HSE06 on r2SCAN+rVV10 geometries gives an unsupported 3-cation-layer HfO2 (210) slab cleaved from the antipolar Pbca phase (indexed on a 10.0 × 5.2 × 5.0 Å cell, bare) (remark: not checked against measurements; it may have no barrier to the lower form; only metastable; the k-mesh can miss a band edge) an electron affinity (E_vac − E_C), higher-E_vac face of 2.03 eV.
HSE06 on r2SCAN+rVV10 geometries predicts that a (0001) slab in vacuum with 3 cation layers cleaved from bulk wurtzite GaN (space group P6_3mc) (2×2 cell, with 3 × (OH⁻ added on the positive face and H⁺ added on the negative face) per 35 Å² cell) (remark: not checked against measurements; sensitive to the arrangement of H; the k-mesh can miss a band edge) has a χ (bulk CBM, P⁺ surface) of 2.23 eV.
r2SCAN+rVV10 predicts that a free-standing (100) film of 8 cation layers cut from tetragonal (P42/nmc) Hf0.5Zr0.5O2 (indexed on a 3.6 × 3.6 × 5.2 Å cell, Hf and Zr in alternate planes, bare) (remark: not checked against measurements; it may have no barrier to the lower form; only metastable; the k-mesh can miss a band edge) has a mean electron affinity of the two faces of 2.61 eV and a theoretical electronic band gap (counting any surface states) of 3.6 eV.
one-shot HSE06 on r2SCAN+rVV10 orbitals and geometries gives an unsupported 5-cation-layer ZrO2 (-111) slab cleaved from the monoclinic P21/c phase (with 4 × (O replaced by NH) on each face per 44 Å² cell) (remark: not checked against measurements; sensitive to the arrangement of H; the k-mesh can miss a band edge) a mean electron affinity of the two faces of 0.70 eV.